DFT results

monoclinic P21/c Hf₀.₅Zr₀.₅O₂ doped with 6.25% Ge on the cation sites (on a (001) polar-phase template at -3% epitaxial strain, in its own energetically favored orientation, one Hf₁₅Zr₁₅Ge₂O₆₄ quasirandom configuration) was studied in DFT-LDA (remark: not checked against measurements), where its energy relative to the polar o-phase (Pca2_1) film equals -48.6 meV per formula unit.
Within ωB97M(2)//PBE0-D3(BJ), the gas-phase reaction Zr(NMe2)4 + NH3 → Zr(NH2)(NMe2)3 + HNMe2 (remark: not checked against measurements) is found to have a heat of reaction at 298 K (ΔH, negative if exothermic) of 7.9 kJ mol⁻¹.
Vanadium (V, which isn't a vacancy) on B's site in BN (F-43m) (in its lowest form at each charge) was studied in HSE06 hybrid DFT (remark: not checked against measurements), where its relaxation volume for q = +1, E_F at the VBM equals 10.2 Å3, its defect relaxation volume in charge state +1 at E_F = E_CBM equals 10.7 Å3, its biaxial strain coefficient of the defect formation energy ((001) plane, tensile positive), lowest value over all orientations, charge state +1, Fermi energy at the valence-band edge equals -420 meV/%, its biaxial strain coefficient of the defect formation energy ((001) plane, tensile positive), highest value over all orientations, charge state +1, Fermi energy at the valence-band edge equals -359 meV/%, its strain derivative of the defect formation energy for uniaxial stress along [110] (tensile strain positive), charge state +1, E_F at the VBM, minimum over defect orientations equals -212 meV/% and its max. dE_f/dε over orientations (uniaxial stress ∥ [110], tensile ε > 0, q = +1, E_F = E_VBM) equals -181 meV/%.
one Pd atom on suspended single-layer h-BN with a 21.8° tilt GB made of 5-7 rings, N-N bonded was studied in RPBE on r2SCAN+rVV10 geometries (remark: not checked against measurements), where its permeation barrier through the sheet from the upper side, relative to the adsorption site where the atom lands equals 2.75 eV and its permeation barrier through the sheet from the lower side, relative to the adsorption site where the atom lands equals 2.76 eV.
Within r2SCAN+rVV10, a single Mo adatom on 1 ML pseudomorphic Pt/Ru(0001) (remark: not checked against measurements; the added element's arrangement is assumed) is found to have an adatom migration barrier for hopping in the most favourable direction of 0.125 eV.
an isolated system of one neutral mercury atom and one neutral lead atom (lowest state found, E(AB) − E(A) − E(B)) was studied in scalar-relativistic MP2 (remark: not checked against measurements; lacks spin-orbit coupling, which matters here), where its interaction energy ΔE_int at 1.2 Å equals 177.0 eV, its interaction energy ΔE_int at 1.3 Å equals 116.4 eV, its interaction energy ΔE_int at 1.4 Å equals 75.82 eV, its interaction energy ΔE_int at 1.5 Å equals 49.23 eV, its interaction energy ΔE_int at 1.6 Å equals 31.88 eV and its interaction energy ΔE_int at 1.8 Å equals 13.06 eV.
the aqueous cleavage of the Si-O bond of SiF3-OSiH3 (a cluster model of SiO2) by F⁻ with NH4⁺ (3 further explicit waters, etchant at 1 mol/L, its parts already together, associative path) was studied in DLPNO-CCSD(T)/CBS//B3LYP-D4 plus ωB97M-V/SMD solvation (remark: this method missed its lab check; no saddle was found, so a constrained structure stands in for it; in ωB97M-V/SMD it lies below a neighboring minimum, so is no barrier from that side), where its first transition-state free energy referenced to the reactants at infinite separation (silicon–fluorine bond formation, 25 °C) equals 27.5 kJ mol⁻¹.
m-HfO₂(1̄11), clean before modification, with 6.9 O nm⁻² converted to 2 Br each (surface unit cell of 1.31 nm²) was studied in r2SCAN+rVV10 (remark: a rebuilt layer, which a real surface needn't reach; from a provisional projection), where its back-bond strength as mean ICOHP before modification, Hf–O bonds that stay intact at surface Hf bonding to 2 added Br equals -4.48 eV and its ⟨ICOHP⟩ of intact Hf–O backbonds, after modification, surface Hf with 2 added Br equals -5.04 eV.